Simulation summary

Crystal & Space group & Method & Result \\
\hline
Sc4Te4Se & C2/m & r2SCAN+rVV10 & per-atom electron population of the occupied Sc(3d) states 1.9; Sc 3d-band center vs. EF (occupied states) -3.06 eV; per-atom electron population of the occupied Te(5s) states 1.8; Te 5s-band center vs. EF (occupied states) -11.97 eV; per-atom electron population of the occupied Te(5p) states 4.6; Te 5p-band center vs. EF (occupied states) -3.53 eV \\
monoclinic TaNb6Mo2 & C2/m & DFT-r2SCAN & ρλ figure of merit along the worst transport axis 9.28 ×10⁻¹⁶ Ω m² \\
tetragonal LaYInGa & P4mm & DFT-r2SCAN & C_abs/V of a small sphere in water (400–700 nm) 16 μm²/μm³; C_abs/V of a small sphere in water (700–1350 nm) 3.8 μm²/μm³ \\
hexagonal YZnIn & P-6m2 & DFT-r2SCAN & imaginary part of the dielectric constant due to interband transitions at 0.5 eV 36; imaginary part of the dielectric constant due to interband transitions at 0.75 eV 15; imaginary part of the dielectric constant due to interband transitions at 1 eV 13; imaginary part of the dielectric constant due to interband transitions at 1.25 eV 20; imaginary part of the dielectric constant due to interband transitions at 1.5 eV 24; imaginary part of the dielectric constant due to interband transitions at 2 eV 12 \\
tetragonal HfNb2Zn & P4/mmm & DFT-r2SCAN & ωp 4.34 eV; square root of the mean-square Fermi velocity 4.26 ×10⁵ m/s; ρ0λ product 11.9 ×10⁻¹⁶ Ω m²; lowest Drude plasma frequency 4.25 eV; maximum Drude plasma frequency 4.52 eV; figure of merit ρλ along the optimal transport axis 11.1 ×10⁻¹⁶ Ω m² \\
Au8InAl2 & C2/m & DFT-r2SCAN & volume per atom 18 Å³/atom \\
orthorhombic La2Rh2H5 & Imma & DFT-r2SCAN & per-atom electron population of the occupied H(1s) states 1.1; H 1s-band center vs. EF (occupied states) -6.36 eV \\
tetragonal V2Pd9Cu & P4/mmm & DFT-r2SCAN & density of states at the Fermi level 1.00 per eV per atom \\
orthorhombic K2AgCuCl4 & Imma & r2SCAN + spin-orbit coupling & valence-band spin splitting Δv 0.00 meV; VB spin-splitting coefficient α 0.00 eV Å; conduction band spin-splitting energy 0.00 meV; conduction-band spin-splitting coefficient α 0.00 eV Å \\
hexagonal Cu6AuGe2 & P-62m & DFT-r2SCAN & N(EF) with SOC 0.27 per eV per atom \\
monoclinic ordered ZnSnSb1.5As0.5 & C2 & r2SCAN+rVV10 & Vzz at the As nucleus -15.4 ×10²¹ V/m²; EFG asymmetry parameter η at the As site 0.64; magnitude of the As quadrupole coupling constant 116 MHz; highest As NQR frequency 61.9 MHz \\
monoclinic Ag2Mn2InS6 & C2/m & DFT-r2SCAN & avg. Bader charge (Ag) 0.55 e; avg. Bader charge (Mn) 1.35 e; avg. Bader charge (In) 1.42 e; avg. Bader charge (S) -0.87 e \\
monoclinic Ta2CrMn8Al & Cm & DFT-r2SCAN & C46 0.6 GPa \\
TlTi5Se8 & C2/m & DFT-r2SCAN & R(450 nm) 32 %; R(550 nm) 30 %; R(633 nm) 33 %; R(650 nm) 32 % \\
orthorhombic Y2Pt2Al & Immm & DFT-r2SCAN & heat of formation -1.2 eV/atom \\
Ag4Co2F9 & C2/c & r2SCAN+U & avg. Bader vol. (Ag) 18.7 Å³; avg. Bader vol. (Co) 9.0 Å³; avg. Bader vol. (F) 13.2 Å³ \\